DFT results

With HISS, we obtain for RuIr<sub>2</sub>CuAl<sub>4</sub> intermetallic (P4mm) a calculated electronic band gap of 0.0 eV.

Calculations on Ca<sub>2</sub>Cs<sub>2</sub>SbAs (P4mm) with SOGGA11-X yield a calculated electronic band gap of 3.4 eV.

With GW (G₀W₀@PBEsol), we obtain for ScCd<sub>3</sub>AlO<sub>6</sub> (scandium cadmium aluminum oxide) (R3m) (at 4 GPa) a calculated electronic band gap of 1.9 eV.

With RS-DDH, we obtain for SnHfO<sub>3</sub> (tin hafnium oxide) (R3m) (started as R3c) a calculated electronic band gap of 4.0 eV.

With GW (G₀W₀@HSE06), we obtain for titanium orthosilicate (I-4) (-1.5% biaxial strain in the (001) plane) (remark: doubtful: the result may owe much to the strain of another method's geometry) a calculated electronic band gap of 7.7 eV.

With HSE06, we obtain for Pt<sub>2</sub>Ti<sub>2</sub>S<sub>7</sub>Te (Cm) a calculated electronic band gap of 0.6 eV.

As measured, PtS2 (P-3m1) at ambient pressure has a band gap of 0.95 eV. Calculations on 1T-platinum disulphide (at 1.5 GPa) with r2SCAN+D3(BJ) yield a calculated electronic band gap of 0.4 eV.

With DD-RSH-CAM, we obtain for Mg<sub>3</sub>HgTe<sub>4</sub> (magnesium mercury telluride) (P-43m) (+1.5% uniaxial strain along [001]) a calculated electronic band gap of 2.3 eV.

With PBEsol, we obtain for SnC (P3m1) (+2.4% biaxial strain in the (0001) plane, other dimensions held) a calculated electronic band gap of 0.5 eV.

Calculations on BaCaAs<sub>2</sub> (barium calcium arsenide) (P-6m2) (-2% uniaxial strain along [1-100]) with HSEsol+SOC yield a calculated electronic band gap of 0.3 eV.

Calculations on Cs<sub>3</sub>Tl<sub>2</sub>InO<sub>6</sub> (cesium thallium indium oxide) (C2/m) with HSEsol yield a calculated electronic band gap of 2.3 eV.

With HSE06, we obtain for RuSn2 (I4/mcm) (+1% biaxial strain in the (110) plane) a calculated electronic band gap of 0.0 eV.

With r2SCAN+SOC, we obtain for SrAl2SiSn (P3m1) a calculated electronic band gap of 0.0 eV.

With PBEsol, we obtain for Sr<sub>2</sub>PtPd<sub>3</sub> intermetallic (R-3m) a calculated electronic band gap of 0.0 eV.

Calculations on macedonite (lead(II) titanate) (-3.6% uniaxial strain along [100], other dimensions held) with AM05 yield a calculated electronic band gap of 1.6 eV.

Calculations on Bi<sub>5</sub>SbWO<sub>12</sub> (P1) (+4.5% biaxial strain in the (010) plane) with AM05 yield a calculated electronic band gap of 2.4 eV.

Experimentally, unstrained WS2 (3R, R3m) has an optical gap of 2.07 eV. With HSE06+D3(BJ), we obtain for 3R-tungsten(IV) sulfide (+4.5% shear strain between [1-100] and [11-20]) a calculated electronic band gap of 1.6 eV.

Calculations on RhAl<sub>3</sub>S<sub>6</sub> (rhodium aluminum sulfide) (R-3) (+1.6% uniaxial strain along [0001]) with PBEsol+DMFT yield a calculated electronic band gap of 1.4 eV.

Calculations on Cd2CuInS4 (I-42m) (on the lattice of Mg2CuInS4) with LDA yield a calculated electronic band gap of 0.3 eV.

Calculations on CsAg2RhF6 (R-3) (-0.8% uniaxial strain along [11-20]) with rev-vdW-DF2 yield a calculated electronic band gap of 1.5 eV.

Calculations on CsAlSe<sub>3</sub> (cesium aluminum selenide) (Cc) (+0.8% biaxial strain in the (001) plane) with LAK yield a calculated electronic band gap of 2.4 eV.

With HSEsol+SOC, we obtain for Hf<sub>2</sub>TaNbGe<sub>2</sub> (hafnium tantalum niobium germanide) (Immm) a calculated electronic band gap of 0.0 eV.

With PBEsol, we obtain for TlScZnSSe<sub>3</sub> (P1) a calculated electronic band gap of 1.0 eV.

Calculations on SrHfF6 (R-3m) with DD-r2SCANH yield a calculated electronic band gap of 12.2 eV.

With HSE06, we obtain for SrAu<sub>5</sub> intermetallic (P6/mmm) a calculated electronic band gap of 0.0 eV.

Experimentally, unstrained ZnO (phase not stated) has a band gap of 3.44 eV (direct, extrapolated to 0 K). With HSE06, we obtain for rock-salt ZnO (Fm-3m) (-1.5% uniaxial strain along [001]) a calculated electronic band gap of 2.5 eV.

Calculations on AgMn<sub>2</sub>GaTe<sub>4</sub> (silver manganese gallium telluride) (I-42m) with PBEsol+SOC yield a calculated electronic band gap of 0.9 eV.

Calculations on YInSe<sub>2</sub> (yttrium indium selenide) (R-3m) with WC yield a calculated electronic band gap of 0.4 eV.

With PBEsol, we obtain for CdLi<sub>2</sub>SiSeS<sub>2</sub>Te (P1) a calculated electronic band gap of 1.6 eV.

Calculations on Mg<sub>4</sub>SeTe<sub>3</sub> (R3m) (-1.6% biaxial strain in the (0001) plane) with DSH yield a calculated electronic band gap of 3.5 eV.

With PBEsol, we obtain for AlIn<sub>2</sub>P<sub>2</sub>As (P-3m1) a calculated electronic band gap of 0.0 eV.

Calculations on Y<sub>4</sub>SbAs<sub>3</sub> (Pm-3m) with r²SCAN yield a calculated electronic band gap of 0.0 eV.